Calculated properties

1. LaRh2GeP (I4mm, No. 107): PBEsol compression modulus 144 GPa
2. Ru5IrNi3 (P31m, No. 157): PET-OMat-S (machine-learned potential) compression modulus 253 GPa